LaAg2SbO2Se2 in P4mm was studied in r²SCAN, where its formation enthalpy equals -1.39 eV/atom. Within PET-OMat-S (machine-learned potential), HfCoNi4 in F-43m is found to have a formation enthalpy of -0.27 eV/atom. Zr3TaSe8 in C2/m was studied in r²SCAN+rVV10, where its average volume per atom equals 25.2 Å³ per atom. Ta2GaC MAX phase (+2% isotropic strain within the (0001) plane) was studied in BLYP, where its average volume per atom equals 15.3 Å³ per atom. Within HISS, cubic perovskite BaNpO3 is found to have an average volume per atom of 17.0 Å³ per atom. Sc5Co4In in P4/mmm was studied in HSE06 (remark: doubtful), where its average volume per atom equals 17.7 Å³ per atom. Ni3In2Bi in P6/mmm (+2.25% isotropic strain within the (0001) plane) was studied in OFR2, where its DOS within ~0.2 eV of E_F equals 0.737 states/eV per atom, its total energy per atom referenced to zero strain equals 11.72 meV per atom and its average in-plane stress (σ_xx + σ_yy)/2 (tensile > 0) equals 4.453 GPa. Cr7Ir in P4/mmm was studied in PBEsol (remark: doubtful), where its net magnetic moment μ equals 0.16 μB/atom.